First-principles data

| crystal | symmetry | system | theory | remark | result |
|---|---|---|---|---|---|
| CsGaAl2As2Te2 | I-4m2 | (001) surface | HSE06, as a correction to r2SCAN+rVV10 | - | ionisation energy by HSE06 1.40 eV; electron affinity by HSE06 at the most stable face -0.33 eV |
| monoclinic Cs6Sb2Se7(10-1) surface | P2_1/m | - | HSE06, as a correction to r2SCAN+rVV10 | about 0.6 eV less on a face of like energy | ionisation energy by HSE06 4.64 eV; electron affinity by HSE06 at the most stable face 2.50 eV |
| monoclinic Cu(BF4)F2(100) surface | P2_1/c | - | HSE06, as a correction to r2SCAN+rVV10 | - | ionisation energy by HSE06 12.40 eV; electron affinity by HSE06 at the most stable face 9.83 eV |
| orthorhombic K2CuP(010) surface | Cmcm | - | HSE06, as a correction to r2SCAN+rVV10 | - | ionisation energy by HSE06 3.07 eV; electron affinity by HSE06 1.18 eV |
| orthorhombic RbMo2O4F5(011) surface | Pnma | - | HSE06, as a correction to r2SCAN+rVV10 | about 0.5 eV more on a face of like energy; the crystal distorts in a learned potential | ionisation energy by HSE06 8.35 eV; electron affinity by HSE06 at the most stable face 3.72 eV |
| tetragonal CsAl2SbTe2(001) surface | P-4m2 | atoms: as cut | HSE06, as a correction to r2SCAN+rVV10 | - | ionisation energy by HSE06 1.24 eV; electron affinity by HSE06 -0.54 eV |
| triclinic LaSc(BO3)2(112) surface | P-1 | against: SiC | HSE06, as a correction to r2SCAN | about 1.1 eV more on a face of like energy | ionisation energy by HSE06 7.77 eV; electron affinity by HSE06 1.03 eV |
| orthorhombic Ra2PO2N2H(010) surface | Pnma | - | HSE06, as a correction to r2SCAN+rVV10 | - | ionisation energy by HSE06 4.48 eV; electron affinity by HSE06 0.16 eV |
| Mg3CdTeSe3 | Cm | (22-3) surface, against: water | HSE06, as a correction to r2SCAN+rVV10 | - | ionisation energy by HSE06 6.52 eV; electron affinity by HSE06 3.70 eV |
| monoclinic Sr5LaAlHf3Ge2O18(001) surface | P2_1/m | against: GaN | HSE06, as a correction to r2SCAN | from the mean of two faces 1.3 eV apart; about 0.3 eV more on a face of like energy | ionisation energy by HSE06 5.54 eV; electron affinity by HSE06 -0.44 eV |
| monoclinic Cu2SiS3(010) surface | - | against: water | HSE06, as a correction to r2SCAN+rVV10 | - | ionisation energy by HSE06 5.98 eV; electron affinity by HSE06 3.47 eV |
| hexagonal CsYTe2(0001) surface | P6_3/mmc | - | HSE06, as a correction to r2SCAN+rVV10 | about 3.2 eV more on a face of like energy | ionisation energy by HSE06 1.87 eV; electron affinity by HSE06 at the most stable face -0.13 eV |
| trigonal GeSi11C12(11-20) surface | P3m1 | - | HSE06, as a correction to r2SCAN+rVV10 | - | ionisation energy by HSE06 6.26 eV; electron affinity by HSE06 3.19 eV |
| orthorhombic Rb2LiCuSeS(111) surface | Pmm2 | - | HSE06, as a correction to r2SCAN+rVV10 | a learned potential puts a cut that couldn't be used 0.09 J/m² lower | ionisation energy by HSE06 3.73 eV; electron affinity by HSE06 at the most stable face 1.54 eV |
| rhombohedral Ca3Cd2O4(OH)F(0001) surface | R-3m | - | HSE06, as a correction to r2SCAN+rVV10 | - | ionisation energy by HSE06 7.70 eV; electron affinity by HSE06 at the most stable face 3.78 eV |
| Cs3Li2GeAsP2 | P-1 | (001) surface, against: water | HSE06, as a correction to r2SCAN+rVV10 | - | ionisation energy by HSE06 1.62 eV; electron affinity by HSE06 -0.12 eV |
| CuHfF7 | P21 | (001) surface | HSE06, as a correction to r2SCAN+rVV10 | - | ionisation energy by HSE06 12.36 eV; electron affinity by HSE06 at the most stable face 8.78 eV |
| Cu2CdGeSe2S2 | C2 | (100) surface | HSE06, as a correction to r2SCAN+rVV10 | - | ionisation energy by HSE06 5.35 eV; electron affinity by HSE06 4.11 eV |
| α-nickel molybdate(110) surface | - | - | HSE06, as a correction to r2SCAN+U+rVV10 | about 1.2 eV less on a face of like energy | ionisation energy by HSE06 8.62 eV; electron affinity by HSE06 at the most stable face 4.59 eV |
| cubic ordered Ba0.75Sr0.25Te(100) surface | Pm-3m | - | HSE06, as a correction to r2SCAN+rVV10 | - | ionisation energy by HSE06 4.74 eV; electron affinity by HSE06 at the most stable face 2.52 eV |
| (NH4)2ThW6(S2)6(S6)S2Br14 | R-3 | (0001) surface, against: water | HSE06, as a correction to r2SCAN+rVV10 | - | ionisation energy by HSE06 5.20 eV; electron affinity by HSE06 2.11 eV |
| monoclinic Bi3O4(NO3)2(001) surface | P2 | - | HSE06, as a correction to r2SCAN+rVV10 | - | ionisation energy by HSE06 8.51 eV; electron affinity by HSE06 at the most stable face 7.05 eV |
| orthorhombic SiAsS(010) surface | P222_1 | - | HSE06, as a correction to r2SCAN+rVV10 | - | ionisation energy by HSE06 6.22 eV; electron affinity by HSE06 3.45 eV |
| triclinic praseodymium disilicate(001) surface | P-1 | against: SiC | HSE06, as a correction to r2SCAN | 4f levels left out | ionisation energy by HSE06 7.74 eV; electron affinity by HSE06 1.38 eV |
| monoclinic Rb2LiAgTeS(001) surface | P2/m | - | HSE06, as a correction to r2SCAN+rVV10 | - | ionisation energy by HSE06 2.62 eV; electron affinity by HSE06 at the most stable face 0.11 eV |
| tetragonal CsSrSb(001) surface | P4/nmm | - | HSE06, as a correction to r2SCAN+rVV10 | - | ionisation energy by HSE06 2.68 eV; electron affinity by HSE06 at the most stable face 0.51 eV |
| Zn9O8(OH)F | P21 | (001) surface | HSE06, as a correction to r2SCAN+rVV10 | - | ionisation energy by HSE06 8.59 eV; electron affinity by HSE06 at the most stable face 5.97 eV |
| AlP | Pbca | (100) surface, against: water | HSE06, as a correction to r2SCAN+rVV10 | - | ionisation energy by HSE06 6.08 eV; electron affinity by HSE06 3.36 eV |
| Ba4Hf3O9F2 | P4/nmm | (001) surface, against: CdTe | HSE06, as a correction to r2SCAN+rVV10 | - | ionisation energy by HSE06 4.30 eV; electron affinity by HSE06 -0.57 eV |
| InNHF | P21 | (001) surface | HSE06, as a correction to r2SCAN+rVV10 | about 1.4 eV more on a face of like energy; a learned potential puts a cut that couldn't be used 0.27 J/m² lower | ionisation energy by HSE06 5.86 eV; electron affinity by HSE06 at the most stable face 3.38 eV |
| PdHfF8 | C2/c | (100) surface | HSE06, as a correction to r2SCAN+rVV10 | - | ionisation energy by HSE06 11.43 eV; electron affinity by HSE06 at the most stable face 7.80 eV |
| monoclinic scandium vanadate(001) surface | C2/m | atoms: as cut | HSE06, as a correction to r2SCAN+rVV10 | - | ionisation energy by HSE06 7.48 eV; electron affinity by HSE06 3.82 eV |